First-principles data

At the r2SCAN level, Gd3Co4Ge4 in I-43m shows a density of 8.64 g/cc, a decomposition energy ΔE_d (compound minus competing phases) of 39 meV per atom, an E_coh of 4.75 eV/atom and an electronic density of states at the Fermi level N(E_F) of 0.38 per eV per atom.
According to derived from the study of a defect (r²SCAN, against HSE06's band edges), and from the study of self-trapping (r²SCAN, with the carrier's self-interaction removed), interstitial H (H(i)) in ordered Hf0.875Zr0.125O2 in I-4m2, No. 119 has an energy cost of replacing a hole with a proton of -0.92 eV.
At the r2SCAN level, La17O36ReSn6 in P1, No. 1 (remark: the magnetic order is undecided) shows a net magnetization of 0.03 μB/atom.
At the r2SCAN level, C2TlZr3(0001) in P6_3/mmc, No. 194 shows a surface energy σ of 1.66 J/m^2.
At the HSE06 level, Cl8Mg3Tl2 in R-3m, No. 166 shows a computed E_g of 4.94 eV.
According to r2SCAN, AuN24V47 in Cm, No. 8 has a compression modulus of 281 GPa.
According to G0W0 with spin-orbit coupling, O40S7Sn8Te in C2, No. 5 has a computed E_g of 5.46 eV.
At the r2SCAN level, AlY3(100) in Pm-3m, No. 221 shows a surface energy σ of 1.00 J/m^2.